## interstitial Cu at the Σ5 (210)[001] symmetric tilt grain boundary in diamond-cubic Si, charge 0, GB area of 0.99 nm² per solute atom
DD-PBE0 results
remark: not checked against measurements; its electronic state is unsure
segregation energy from an interstitial site in bulk Si (negative if bound) (most stable site): -0.44 eV